| crystal | space group | case | method | remark | result |
|---|---|---|---|---|---|
| thermal ALD of CoAl on Al/Co-terminated CoAl(110) from CoCp2, then AlH(CH3)2 | - | doses: 10 Pa for 2 s then 100 Pa for 10 s, with 5 s purges | a mean-field microkinetic model on r²SCAN+rVV10//rev-vdW-DF2 (worse than guessing on published processes) | this model missed its lab check; the model has no sink for the precursor's carbon, so any that stays limits growth; the slab's lower magnetic state isn't used; no growth of CoAl, with solid C favoured; that may be false, as this functional puts deposition too far uphill; not yet steady | net Al GPC at 200 °C 0.26 atoms/nm²; net Co GPC at 200 °C 0.00 atoms/nm²; net Al GPC at 400 °C 0.054 atoms/nm²; net Co GPC at 400 °C 0.00 atoms/nm² |
| monolayer MoS2 capped with amorphous SiO2 | - | O dangling bond (backed by one Si) (charge -1; 0.7 Å into the amorphous SiO2 from the interface; nearest its centre are O at 0.0 Å, Si at 1.5 Å and O at 2.7 Å) in a stack | PBEsol on HSE06+D3(BJ) geometries | atoms' shifts narrowly missed their lab check; one small model of the interface | defect-induced Mo 3d BE shift without final-state effects (mean of 2 atoms 4.4 Å from the defect center) -0.41 eV; initial-state shift in the 1s binding energy of one oxygen atom caused by the defect centered 4.5 Å away -0.62 eV |
| polar orthorhombic (Pca21) ZrO2 with S on 3.12% of the anion sites | - | unstrained Zr32O62S2 supercell | hybrid DFT (HSE06) | not checked against measurements | B_VRH 198 GPa; shear modulus (Voigt–Reuss–Hill average) 101 GPa |
| pristine (111) facet of Cu | - | ordered monolayer of the carboxylic acid C11H5F17O2 (R-COOH → RCOO* + ½ H2, R = 1H,1H,2H,2H-perfluorodecyl), 3.64 × 10¹⁴ molecules/cm², 2 per cell | BEEF-vdW on rev-vdW-DF2 geometries | not checked against measurements | monolayer formation energy per molecule from the uncoated substrate and the vapor (negative values favorable) -1.27 eV; work function of the surface without the monolayer 4.97 eV |
| Σ59 (7-13)[11-2] symmetric tilt grain boundary in diamond-cubic C | - | - | DFT (PBEsol) | not checked against measurements | γ_GB 4.377 J m-2 |
| molybdenum (100) surface, bare before adsorption, with 1.3 × 10¹⁴ F atoms/cm² adsorbed | - | 0.79 nm² slab cell | rev-vdW-DF2//r²SCAN+rVV10 | a rebuilt layer, which a real surface needn't reach; r2SCAN+rVV10 missed its lab check on level shifts; r2SCAN+rVV10's magnetism here may be an artefact | surface work function 4.53 eV; work function shift with respect to the unmodified surface 0.17 eV |
| Ni-doped antipolar orthorhombic Pbca ZrO2 with 9.38% Ni on the cation sites and 4.69% charge-compensating O vacancies on the O sites | - | σ = 0, single SQS configuration, Zr29Ni3O61 | DFT (r2SCAN) | not checked against measurements | energy above the polar orthorhombic phase (Pca2_1) -11.3 meV per formula unit |
| gas-phase dissociation SnCp⁻ (rearranged) → Sn + Cp⁻ | - | - | ωB97M-V//ωB97X-D3(BJ) | not checked against measurements; an atom's spin-orbit lowering may be too small | dissociation energy (T = 0 K) 1.34 eV |
| Al (aluminum) | #225 | cleavage through a sheet of Hf on Al sites in the (111) plane, Γ_Hf = 3.63 nm⁻² (1 per 4 primitive 2D cells), cell charge q = 0, cut between atomic planes spaced by 2.30 Å, post-cleavage state with Hf on the geometry-optimized surface | DFT (r2SCAN) | - | work function Φ (of the face with Hf) 4.14 eV |
| the gas-phase oxidative addition MoCl4 + NH3 → MoH(NH2)Cl4 | - | - | PW6B95-D3(BJ)//ωB97X-D3(BJ) | the same calculation in ωB97M-V missed its lab check on activation energies | enthalpy of the singlet transition state relative to the separated reactants at 298 K 163.7 kJ mol⁻¹ |
| Ti(OMe)4 adsorbed on bare RuAl(110) | - | non-dissociative adsorption, θ = 1.00 nm⁻² | r²SCAN+rVV10 | - | shortest adsorbate–surface Ti–Ru distance 2.37 Å; shortest adsorbate–surface O–Ru distance 2.12 Å; shortest adsorbate–surface O–Al distance 1.87 Å; largest change in titanium-oxygen bond length on adsorption 0.266 Å; largest change in carbon-hydrogen bond length on adsorption 0.040 Å; largest change in carbon-oxygen bond length on adsorption 0.022 Å |
| theta-alumina | - | Mg(Al) center, charge-state-specific ground-state geometry | DFT (r2SCAN) | not checked against measurements | minimum principal component of the elastic dipole tensor, charge state -1, Fermi level at the valence band maximum (positive for expansion) 5.8 eV; middle of the three eigenvalues of the elastic dipole P, charge state q = -1, Fermi level pinned at the VBM, P > 0 for expansion 6.1 eV; largest principal elastic dipole component, q = -1, Fermi level referenced to and set at the VBM (positive sign for lattice dilation) 8.3 eV |
| the aqueous cleavage of the Si-H bond of Si(SiH3)(CH3)(OH)-H (a cluster model of silicon with carbon) by OH⁻ | - | 3 further explicit waters, etchant at 1 mol/L, associative path | B3LYP-D4/C-PCM | this method missed its lab check | Gibbs free energy increase at 25 °C between the two points that define the ωB97M-V barrier 77.9 kJ mol⁻¹ |
| bare Ru(0001) | - | reaction [C4H8O3P]H* + RuO4 → [C4H8O3P]ORuO2(OH)* at a full inhibitor layer of butylphosphonic acid (bound by BuPO3H2 → PC4H10O3* + ½ H2; 5.7 per nm²), 1.57 nm² cell | optB88-vdW//r²SCAN+rVV10 | not checked against measurements; the adsorbed precursor is ionized, so this holds only at about one per cell; the reference layer relaxed to a lower form | energy barrier with respect to the adsorbed state 1.44 eV |
| lone K adatom on a suspended h-BN sheet, one layer thick, with a tetravacancy of one N and its three neighbours, its 6 edge atoms each saturated with one H | - | - | HSE06+rVV10 on r²SCAN+rVV10 geometries | not checked against measurements | permeation barrier across the sheet, referenced to the landing site 1.75 eV |
| (Zn, Nb)-codoped w-GaN with Zn on 8.33% and Nb on 4.17% of cation sites | - | stress-free, one Ga42Zn4Nb2N48 SQS, homogeneous ferroelectric reversal along the path through the layered-hexagonal nonpolar reference | DFT (LDA) | not checked against measurements | polarization switching barrier 407.2 meV per formula unit; energy difference between the reversed and initial states at fixed dopant positions 2.5 meV per formula unit; spontaneous polarisation along c, taken as half the switched charge 134.6 μC/cm² |
| RhSi thermal ALD with sequential RhF6 and SiH2I2 pulses on Si-terminated RhSi(011) (MnP-type cell with b < a < c) | - | doses: 10 Pa for 2 s then 100 Pa for 10 s, with 5 s purges | a mean-field microkinetic model on RPBE//rev-vdW-DF2 (worse than guessing on published processes) | this model missed its lab check; some by-products' volatility is assumed; saturation is unsure, as dense layers rebuild the surface; etching; that may be false, as this functional puts deposition too far uphill; the amount may depend on the film's assumed reach; etching may be this functional's error | net Rh GPC at 400 °C -7.5 atoms/nm²; net Si GPC at 400 °C -7.5 atoms/nm² |
| amorphous indium zinc oxide with an atomic In:Zn ratio of 1:3 | - | Zn atom (bonded to 5 O; 3.85 Å from the defect) at interstitial H (charge -1; as a hydroxyl; nearest metals Zn at 2.2 Å, Zn at 2.4 Å, Zn at 2.4 Å, In at 2.6 Å and Zn at 2.7 Å) | LAK on r²SCAN geometries | such values missed their lab check; a learned potential made the glass; it may ionize in a larger cell; metals trap two of the electrons, and in HSE06 such forms are almost never as stable as charge +1; includes a lasting rearrangement of the glass | ⁶⁷Zn quadrupolar coupling constant C_Q -12.8 MHz |
| reactant complex of the gas-phase abstraction Pt(acac)2 + OH → Pt(CH3C(O)CHC(CH2)O)(acac) + H2O | - | doublet; acac: acetylacetonate | ωB97X-D3(BJ) | - | S_rel (298 K, 1 bar, separated reactants as zero) -104.8 J/(mol K); Hirshfeld partial charge summed over the first reactant's atoms 0.09 e; net spin population (α − β) on the first reactant moiety 0.01 |
| clean Ge-terminated Si(001)-(2×1) (three Ge layers) | - | reaction SiH3CH3(g) → SiH2CH3* + H* (dissociative adsorption) at the two atoms of one dimer (bare Ge and bare Ge), in-plane supercell area 2.36 nm² | RPBE//r²SCAN+rVV10 | not checked against measurements | precursor-state adsorption energy before reaction (negative = bound) 0.08 eV; reaction energy relative to the separated reactants -0.73 eV |
| amorphous In-Ga-Zn oxide (In:Ga:Zn = 1:1:4) | - | O atom (neighbours Zn at 1.90 Å (which has 3 O), Zn at 1.95 Å (4 O), In at 2.14 Å (6 O); 2.79 Å from the defect) at an O vacancy (charge +1; the missing O was bonded to 1 In and 3 Zn; nearest metals Zn at 1.7 Å, Zn at 1.7 Å, Zn at 1.9 Å, In at 2.4 Å and Ga at 3.6 Å) | DFT (r2SCAN) | a learned potential made the glass; this form is never the stable one in HSE06 | s contribution to the local spin moment in the PAW sphere 0.008 electrons; p-electron spin moment of the atom within its PAW sphere 0.075 electrons |
| a regular O atom near the interface of amorphous SiO2 on amorphous InGaZnO4 (model 2) | - | 3.4 Å into the amorphous InGaZnO4 from interface 2, total charge +1, reaction: O-H → H on another O, sought towards the channel's middle | DFT (r2SCAN) | one path at one site in one model; the products have a lower arrangement; only H's modes are counted; not checked against measurements | ZPE(TS) − ZPE(initial state), H isotope -0.146 eV; zero-point vibrational energy (ZPVE) correction to the forward barrier height, deuterium case -0.103 eV; zero-point correction to the reverse barrier with hydrogen -0.134 eV; zero-point vibrational energy correction to the reverse activation barrier, deuterium isotope -0.095 eV; reaction-energy shift from zero-point motion for ¹H -0.012 eV; reaction-energy shift from zero-point motion for ²H -0.009 eV |
| OH-terminated a-MoO3 (4.1 OH/nm²) as a model for molybdenum native oxide | - | reaction O-H* + Ru(EtCp)2 → O-Ru(EtCp)* + EtCpH (Ru(EtCp)2 = bis(ethylcyclopentadienyl)ruthenium), 1.46 nm² slab cell, gas phase at 10 Pa | transition-state theory on r²SCAN+rVV10 | this method missed its lab check on sticking probabilities; an electron probably moves on adsorption; its electronic state is in doubt; one patch of a glass that a learned potential made; the adsorbed molecule is an ion | activation energy of the reaction from the adsorbed state, from the local Arrhenius slope at 250 °C 1.35 eV; log10(ν / s⁻¹) of the reaction out of the adsorbed state at 250 °C 11.7; lg(k/s⁻¹) for the reaction starting from the adsorbed state, 250 °C -1.3 |
| transition state in the aqueous oxidation of the Ge-Si bond of GeH2(SiH3)-SiH3 (a cluster model of SiGe) by H2SO5 | - | 3 further explicit waters, etchant at 1 mol/L, its parts already together, one-step oxidation; at this point: Ge-O forms, Si-O forms, Ge-Si breaks, O-O breaks and 2 H transfers | ωB97M-V/SMD//B3LYP-D4 | - | Wiberg bond index of the Ge–Si bond to the leaving group 0.77; intrinsic atomic orbital partial charge on the central germanium atom 0.08 e; q_IAO(leaving Si) 0.57 e; Wiberg bond order of the Ge–O bond being formed 0.14 |
| 4H-SiC(0001) with 1 ML of OH (one atop each surface Si) | - | reaction O-H* + Ru(EtCp)2 → O-Ru(EtCp)* + EtCpH (Ru(EtCp)2 = bis(ethylcyclopentadienyl)ruthenium), in-plane cell area 0.98 nm² | optB88-vdW//r²SCAN+rVV10 | not checked against measurements; on the hexagonally stacked one of this polytype's two terraces; the gaseous product is hardly bound there | reaction energy with the products still adsorbed, referenced to the separated reactants 1.53 eV |
| pristine iridium (111) substrate | - | C atom (in C2H5Zn; bonded to 2 H, C and Zn) of reacted ZnEt2 (split into C2H5Zn (on Ir) and C2H5 (on Ir)), at a coverage of 0.98/nm² | PBEsol ΔSCF on r²SCAN+rVV10 geometries | its lab check passed, but had no case like this; other products may be lower | C 1s binding energy (referenced to the Fermi level, calibrated to one measured line) 282.91 eV |
| an extra Cu atom in amorphous Si4O5N2 | - | charge 0, mean over cells | DFT (r2SCAN) | a learned potential made the glass; charge or spin leaves the guest in some cells | q_Bader(Cu) at the starting point of migration 0.58 e; total magnetisation at the starting point of the migration path 1 μ_B; nearest-neighbor distance of Cu in the initial state of migration 1.83 Å; glass strain energy at the initial minimum of the migration path 2.77 eV |
| GaAs (gallium arsenide) | #216 | pure shear stress on the (001) plane in the [100] direction | DFT (r2SCAN) | not checked against measurements | engineering shear strain γ at the ideal shear strength 29.9 % |
| low-density amorphous structure of InGaZnO4 at 4.75 grams per cubic centimetre | - | O atom (bonded to 1 In and 2 Zn; 3.16 Å from the defect) at interstitial H (charge -1; as H on metal; nearest metals Zn at 1.7 Å, In at 2.2 Å, In at 2.2 Å, Ga at 2.9 Å and In at 3.3 Å) | HSE06 on r²SCAN geometries | such values missed their lab check; a learned potential made the glass; usually not the lowest form at this charge; includes a lasting rearrangement of the glass | C_Q(¹⁷O) 5.45 MHz |
| the second transition state in the aqueous cleavage of the Si-H bond of Si(OH)3-H by OH⁻ | - | 3 further explicit waters, etchant at 1 mol/L, associative path; at this point: Si-H breaks | B3LYP-D4/C-PCM | - | length of the Si–H bond to the leaving group 2.223 Å; magnitude of the unstable-mode frequency 388 cm-1 |
| SiO2/Si(001) (model 4) | - | Si dangling bond (backed by three O) (charge 0; spin moment 1 μB; 3.3 Å into the amorphous SiO2 from the interface; nearest its centre are Si at 0.0 Å, O at 1.6 Å and O at 1.6 Å) in a stack | PBEsol on HSE06 geometries | atoms' shifts narrowly missed their lab check; one small model of the interface | initial-state shift in the 2p binding energy of one silicon atom caused by the defect centered 0.0 Å away 0.31 eV; defect-induced ΔE_B(O 1s) (initial state, averaged over 2 atoms 1.6 Å from the defect center, lower of 2 distinct values there) 0.11 eV; initial-state contribution to the defect-induced O 1s binding-energy shift ΔE_B of an individual atom 1.6 Å from the defect center (algebraically higher of 2 distinct shifts at that distance) 0.15 eV; initial-state shift in the 2p binding energy of one silicon atom caused by the defect centered 2.9 Å away 0.03 eV; defect-induced Si 2p BE shift without final-state effects (mean of 2 atoms 3.0 Å from the defect center) 0.03 eV; initial-state shift in the 1s binding energy of one oxygen atom caused by the defect centered 3.2 Å away 0.01 eV |
| Si(100)-(2×1), with one H on each dimer atom | - | reaction Si-H* + TiBr4 → Si-Br* + TiHBr3, 1.18 nm² cell, gas at 10 Pa | transition-state theory on optB88-vdW//r²SCAN+rVV10 | r2SCAN+rVV10 missed its lab check on sticking probabilities | activation energy of the reaction from the adsorbed state, from the local Arrhenius slope at 250 °C 1.04 eV; lg(k/s⁻¹) for the reaction starting from the adsorbed state, 250 °C 2.1; log10(k_rev/s⁻¹) at 250 °C 11.1; log10 of the reaction probability per surface collision at 250 °C -10.6 |